DFT results

Sn2GeSi11 (space group #8), In replacing Sn (site 1 of 2), 1 in 6 / HSE06 / computed largest spacing between adjacent energy levels near the Fermi level: 0.214 eV / computed energy gap between occupied and unoccupied states: 0.000 eV
Ag2MnCr2S6 (110) (space group #12), 10.1 Å film / r2SCAN / CBM depth below vacuum: 4.9 eV
SrBe2P2 (space group #139), neutral antisite P on the Be sublattice, 25-atom cell, from the pure elements / r2SCAN / defect formation energy: 4.0 eV
CaCuAs (space group #157), neutral missing Ca atom, 27-atom cell, from the pure elements / PBEsol / defect formation energy: 3.4 eV